{"compound": "a-SiO2", "system": "Si-site Se, site average", "method": "r²SCAN", "remark": "the same calculation in HSE06 failed its lab check; a learned potential made the glass", "transition level above valence band (+2/+1) [eV]": -0.21, "transition level above valence band (+1/0) [eV]": 0.57, "transition level above valence band (0/-1) [eV]": 4.60}
{"compound": "amorphous HfO2", "system": "interstitial O, mean over sites", "method": "HSE06", "remark": "this method failed its lab check; a learned potential made the glass", "transition level above valence band (+1/0) [eV]": 0.96, "transition level below conduction band (+1/0) [eV]": 4.66, "transition level above valence band (0/-1) [eV]": 2.18, "transition level below conduction band (0/-1) [eV]": 3.43, "transition level above valence band (-1/-2) [eV]": 1.49, "transition level below conduction band (-1/-2) [eV]": 4.13}